Calculated properties

Within GGA-PBEsol, Al7CaCu4Pb (P1) (dopants on mutually distant sites) (remark: doubtful: the cells may differ in a second way, such as a distortion that only some of them made, so their differences needn't come from the stated change) is found to have a DOS within ~0.4 eV of EF of 0.292 states/eV per atom.